formula & symmetry & expt. & functional & result \\
\hline
Ni3Si7P10 & C2 & - & PBEsol, Reuss's bound at 300 K & PBEsol Reuss bulk modulus K$_{R}$ at room temperature 109.8 GPa \\
Hf1 Se1 & P$\bar{6}$m2 & - & PBE & volumetric mass density 10.94 g/cc; energy above the convex hull of competing phases -59 meV/atom; E$_{coh}$ 5.68 eV per atom; D(E$_{F}$) 0.06 per eV per atom \\
Be1 Os3 Y2 & P6$_{3}$/mmc & - & r²SCAN & volumetric mass density 12.25 g/cc; energy above the convex hull of competing phases 56 meV/atom; E$_{coh}$ 6.32 eV per atom; D(E$_{F}$) 0.65 per eV per atom \\
K1 Pd1 Sb1 & Cmcm & - & a learned potential, which relaxed it where DFT didn't & MLIP-relaxed volume 25.38 Å3/atom; formation energy (MLIP relaxation, no DFT) -0.557 eV per atom; E$_{hull}$ (ML potential only, no DFT relaxation) -25 meV/atom \\
RbSbF4 & P21/m & - & HSE06 & calculated energy band gap 5.71 eV \\
zinc-blende gallium arsenide & - & formation enthalpy = -71 kJ/mol (298 K) & r2SCAN+rVV10 & formation enthalpy -0.44 eV per atom \\
Fe1 P1 W1 & Pnma & - & PBE & volumetric mass density 12.33 g/cc; energy above the convex hull of competing phases -35 meV/atom; E$_{coh}$ 6.05 eV per atom; D(E$_{F}$) 0.77 per eV per atom \\
K1 Nb1 Se2 & P6$_{3}$/mmc & - & r²SCAN & formation enthalpy -1.18 eV per atom \\
WC-type ruthenium monoboride & - & - & PBEsol & intrinsic resistivity at 300 K 6.3 μΩ cm \\
tetragonal indium monotelluride & - & - & r²SCAN & magnetic moment 0.00 μB/atom \\
Ag1 Al1 Mg2 & I4/mmm & - & r²SCAN & volume per atom 18.5 Å3/atom \\
Cs2 Pt1 S2 & Immm & - & an independent-particle absorption spectrum (r2SCAN+rVV10, shifted to HSE06's gap) & birefringence at 589 nm 0.667; n at 589 nm 2.47; calculated absorption onset offset E$_{onset}$ − E$_{g}$ 0.40 eV \\